Be₃CS (space group P3m1, No. 156); PBE+D2 (remark: doubtful); hole mass (harmonic mean over directions): 0.700 m_e